Calculated properties

According to DFT (r2SCAN), Sr₂La₃NpN₆ (strontium lanthanum neptunium nitride) (C2/m) has an average QTAIM atomic volume of Sr of 17.5 Å^3, an average QTAIM atomic volume of La of 20.6 Å^3, an average QTAIM atomic volume of Np of 17.0 Å^3 and an average QTAIM atomic volume of N of 16.8 Å^3.

At the DFT (r2SCAN) level, TaAuAl intermetallic (I4mm) shows an average QTAIM atomic volume of Ta of 18.0 Å^3, an average QTAIM atomic volume of Au of 22.2 Å^3 and an average QTAIM atomic volume of Al of 9.2 Å^3.

At the r2SCAN+rVV10 level, C₁₂H₂₀MnN₆O₈S₂ (C2/m) shows an average QTAIM atomic volume of Mn of 10.0 Å^3, an average QTAIM atomic volume of C of 10.0 Å^3, an average QTAIM atomic volume of O of 16.9 Å^3, an average QTAIM atomic volume of N of 12.6 Å^3, an average QTAIM atomic volume of H of 4.3 Å^3 and an average QTAIM atomic volume of S of 32.0 Å^3.

According to r2SCAN+U, NaMgMn₂O₄ (sodium magnesium manganese oxide) (P1̄) has an average QTAIM atomic volume of Na of 6.9 Å^3, an average QTAIM atomic volume of Mg of 4.7 Å^3, an average QTAIM atomic volume of Mn of 9.0 Å^3 and an average QTAIM atomic volume of O of 13.3 Å^3.

According to DFT (r2SCAN), SrCoGe2 (R-3m) has an average QTAIM atomic volume of Sr of 19.5 Å^3, an average QTAIM atomic volume of Co of 16.2 Å^3 and an average QTAIM atomic volume of Ge of 22.4 Å^3.

At the DFT (r2SCAN) level, Y₄AuCSb (Cmcm) shows an average QTAIM atomic volume of Y of 17.0 Å^3, an average QTAIM atomic volume of Au of 43.5 Å^3, an average QTAIM atomic volume of C of 18.1 Å^3 and an average QTAIM atomic volume of Sb of 44.5 Å^3.

At the DFT (r2SCAN) level, In₅Ga₄ intermetallic (C2/m) shows an average QTAIM atomic volume of In of 25.1 Å^3 and an average QTAIM atomic volume of Ga of 21.0 Å^3.

At the r2SCAN+rVV10 level, CsSr2Br5 (Immm) shows an average QTAIM atomic volume of Cs of 40.2 Å^3, an average QTAIM atomic volume of Sr of 19.2 Å^3 and an average QTAIM atomic volume of Br of 40.7 Å^3.

According to r2SCAN+rVV10, C₁₁H₁₀O₃N₂S (Cm) has an average QTAIM atomic volume of C of 7.9 Å^3, an average QTAIM atomic volume of H of 6.4 Å^3, an average QTAIM atomic volume of O of 17.2 Å^3, an average QTAIM atomic volume of N of 13.7 Å^3 and an average QTAIM atomic volume of S of 24.4 Å^3.

At the r2SCAN+rVV10 level, C12H8Cl2N2O4S (P-1) shows an average QTAIM atomic volume of C of 10.6 Å^3, an average QTAIM atomic volume of H of 5.8 Å^3, an average QTAIM atomic volume of O of 16.4 Å^3, an average QTAIM atomic volume of N of 10.2 Å^3, an average QTAIM atomic volume of S of 5.5 Å^3 and an average QTAIM atomic volume of Cl of 31.4 Å^3.

At the DFT (r2SCAN) level, La₈Ir₃ intermetallic (R3̄) shows an average QTAIM atomic volume of La of 31.5 Å^3 and an average QTAIM atomic volume of Ir of 37.5 Å^3.

At the r2SCAN+U level, Na₃Mn₂PuO₆ (sodium manganese plutonium oxide) (C2/m) shows an average QTAIM atomic volume of Na of 8.0 Å^3, an average QTAIM atomic volume of Mn of 10.2 Å^3, an average QTAIM atomic volume of Pu of 14.5 Å^3 and an average QTAIM atomic volume of O of 14.9 Å^3.

According to DFT (r2SCAN), SrAgGe₂ (strontium silver germanide) (P2₁/m) has an average QTAIM atomic volume of Sr of 19.7 Å^3, an average QTAIM atomic volume of Ag of 22.9 Å^3 and an average QTAIM atomic volume of Ge of 24.9 Å^3.

According to r2SCAN+U+rVV10, MnH₂Cl₄ (C2/m) has an average QTAIM atomic volume of Mn of 11.4 Å^3, an average QTAIM atomic volume of H of 3.3 Å^3 and an average QTAIM atomic volume of Cl of 30.0 Å^3.

According to r2SCAN+U+rVV10, (O2)Mn2F9 (C2/c) has an average QTAIM atomic volume of Mn of 6.3 Å^3, an average QTAIM atomic volume of O of 10.7 Å^3 and an average QTAIM atomic volume of F of 13.5 Å^3.

According to DFT (r2SCAN), CuGaAl intermetallic (P4/nmm) has an average QTAIM atomic volume of Cu of 21.2 Å^3, an average QTAIM atomic volume of Ga of 16.8 Å^3 and an average QTAIM atomic volume of Al of 9.1 Å^3.